Calculated properties

compound, symmetry, case, method, result
ordered Sb2Se1.5Te1.5, P-1, -, r²SCAN+rVV10, calculated E_LUMO − E_HOMO 0.191 eV
millerite (NiS), R3m, "(11-20) surface, 4.7 Å film", DFT-LDA, E_surf 1.12 J m⁻²